Computed values

Calculations on a top Mg atom (originally bonded to 5 F) carrying 1 en (en = ethylenediamine) on MgF₂(110) surface (1.58 nm^2 surface supercell) with r2SCAN+rVV10 yield a Bader atomic charge of Mg of 1.78 e, a Q_Bader(ligands, total) of 0.07 e, an outward displacement Δz of the magnesium atom of 0.10 Å, a shortest Mg–surface bond length of 1.97 Å and a no. of Mg-surface bonds left of 5.